DFT results

## Fm-3m GeTe(111) grown on I222 Ag2BaSnSe4(010)
r2SCAN+rVV10 results
work of separation: 0.38 J/m²
shortest distance across: 2.76 Å
interface dipole: 0.01 eV

## interstitially incorporated F at the TiSi2(010)/Si(001) interface, TiSi2 in the C54 phase, 1.35 x 10^14 cm^-2
HSE results
remark: another sort of site lies lower; the contact is strongly strained; an idealized interface; the same calculation in r2SCAN failed its lab check
energy relative to the main interface site (as an interstitial, in the interior of Si): 1.50 eV
energy relative to the main interface site (as an interstitial, in the interface): 0.00 eV
energy relative to the main interface site (in place of Ti, in the interface): -0.73 eV
energy relative to the main interface site (as an interstitial, in the interior of C54-TiSi2): 2.28 eV